Calculated properties

We ran r²SCAN+D3(BJ) on Ca$_3$Sb$_2$S$_4$Te$_2$ (R$\bar{3}$m, no. 166) (+1.5% biaxial strain in the (0001) plane) and found that its lowest Γ-point phonon frequency excluding acoustic modes (imaginary reported as negative) is 24.42 cm⁻¹. When Cu$_2$ZnI$_4$ (I$\bar{4}$2m, no. 121) is calculated with r2SCAN, the lowest Γ-point phonon frequency excluding acoustic modes (imaginary reported as negative) is 50.88 cm⁻¹, the average ε$_∞$ is 5.009, the mean long-wavelength refractive index is 2.238 and the birefringence Δn (n$_e$ − n$_o$) is 0.016. We ran r2SCAN on CoIrGe2 (Pmn21) and found that its lowest Γ-point phonon frequency excluding acoustic modes (imaginary reported as negative) is 79.03 cm⁻¹. We ran MACE-MPA-0 (machine-learned potential) on Y$_2$NiSi (Amm2, no. 38) and found that its lowest Γ-point phonon frequency excluding acoustic modes (imaginary reported as negative) is 114.2 cm⁻¹. We ran EAM (force field) on Pd$_2$Pt$_2$Al (C2/m, no. 12) and found that its lowest Γ-point phonon frequency excluding acoustic modes (imaginary reported as negative) is 97.68 cm⁻¹. We ran HSE06 on Ti4ZnInN2 (P-6m2) and found that its lowest Γ-point phonon frequency excluding acoustic modes (imaginary reported as negative) is 80.09 cm⁻¹. We ran PET-OMAD-S (machine-learned potential) on SrNiF6 (R-3m) (at 8 GPa) and found that its lowest Γ-point phonon frequency excluding acoustic modes (imaginary reported as negative) is -73.89 cm⁻¹. We ran SevenNet-l3i5 (machine-learned potential) on PbTe (P6$_3$/mmc, no. 194) and found that its lowest Γ-point phonon frequency excluding acoustic modes (imaginary reported as negative) is 20.62 cm⁻¹. We ran HSE06 on Ag$_2$Pt$_3$Zn (P4/mmm, no. 123) and found that its lowest Γ-point phonon frequency excluding acoustic modes (imaginary reported as negative) is 50.36 cm⁻¹. We ran PBEsol on Hf4RhIn (P4/mmm) and found that its lowest Γ-point phonon frequency excluding acoustic modes (imaginary reported as negative) is 57.03 cm⁻¹. When NiCoO$_2$ (R$\bar{3}$m, no. 166) (+3.6% biaxial strain in the (0001) plane) is calculated with rigid-ion Morse (force field), the lowest Γ-point phonon frequency excluding acoustic modes (imaginary reported as negative) is -154.0 cm⁻¹. We ran r2SCAN on Zn$_2$TaN$_3$ (Cmc2$_1$, no. 36) and found that its lowest Γ-point phonon frequency excluding acoustic modes (imaginary reported as negative) is 96.69 cm⁻¹, its lattice thermal conductivity (κ$_{xx}$ + κ$_{yy}$ + κ$_{zz}$)/3 at room temperature is 22.79 W/mK and its mean phonon thermal conductivity κ$_{ph}$ at room temperature, excluding phonon-isotope scattering is 23.85 W/mK.